Computed values

Compound	Symmetry	Case	Theory	Result	experiment
Ru7Ni	Im-3m	-	GFN1-xTB (tight binding)	lowest optical phonon at the zone centre (negative if imaginary) -249.0 cm⁻¹	-
ScIn2AlN4	Cmmm	-	PET-OMAD-S (machine-learned potential)	formation energy -0.65 eV/atom	-
HfTi₂NiSi₄	Pm	pressure: 10 GPa	GGA-PBE	density of states at the Fermi level 0.505 states/eV per atom	-
In₃GaN₄	R3m	-	r²SCAN	volume 14.5 Å³/atom	-
KSrWNbO6	F-43m	-	r²SCAN	volume 12.7 Å³/atom	-
Ta2CAl	R-3m	-	r²SCAN	density of states within about 0.2 eV of the Fermi level 0.646 states/eV per atom; mean Fermi velocity 4.220 10⁵ m/s	-
MoTe₂	-	free-standing 2D crystal	DFT-LDA	ionization potential 5.10 eV	-
SnS	P4/nmm	-	rev-vdW-DF2	density 4.978 g/cm³; mean distance to the nearest neighbour 2.741 Å; lattice constant a 4.887 Å; lattice constant c 4.211 Å; mean distance from the S site to its 4 nearest neighbours 2.741 Å	SnS (orthorhombic, Pnma): density = 5.22 g/cm³ (298 K)